KLaZr2O6 (space group P4/mmm) | DFT (LDA) | calculated minimum direct energy gap: 3.141 eV
ordered Hf₀.₂₅Zr₀.₇₅Si (space group Pm) | PET-OMat-S (machine-learned potential) | cell volume per atom: 17.6 Å^3/atom
B2 ScAl (space group Pm-3m) | PET-OMat-S (machine-learned potential) | cell volume per atom: 19.3 Å^3/atom
rosiaite (lead metaantimonate), at 6 GPa | DFT-PBE | change in cell volume: -6.089 %